First-principles data

| compound | space group | functional | remark | result | measured |
|---|---|---|---|---|---|
| Ti3TeS4 | R-3m | DFT-r2SCAN | - | maximum local magnetic moment 0.52 μ_B; net magnetization 0.01 T; unsigned degree of spin polarisation at EF 0.00 % | - |
| MnPd5Cd4 | P2/m | DFT-r2SCAN | - | maximum local magnetic moment 4.24 μ_B; net magnetization 0.00 T; unsigned degree of spin polarisation at EF 0.00 %; ferromagnetic stabilization energy relative to the lowest competing magnetic order -68 meV per magnetic atom | - |
| L12 MnPt3 | - | DFT-r2SCAN | - | maximum local magnetic moment 4.06 μ_B; net magnetization 0.89 T; unsigned degree of spin polarisation at EF 22 %; ferromagnetic stabilization energy relative to the lowest competing magnetic order 29 meV per magnetic atom | ordered moment = 3.64 μB (Cu3Au type, for Mn, ordered state), saturation magnetisation = 0.8 T (AuCu3 type, 80 K) |
| Zn16ReP7N24 | P1 | r2SCANh | the magnetic order is undecided | maximum local magnetic moment 0.82 μ_B; net magnetization 0.05 T | - |